Computed values

tetragonal Cl10K4OTc2 (I4/mmm, no. 139) by HSE06 => calculated Eg (direct) 3.00 eV